Q: What does SG4 give for an As-on-Se substitution (AsSe) (site 4 of 5) in HfSn4Se10 in C2/m, monoclinic (sublattice concentration 1/20) (remark: doubtful: it includes the strain energy of another functional's geometry)?
A: The substitution energy E_sub is 1.62 eV.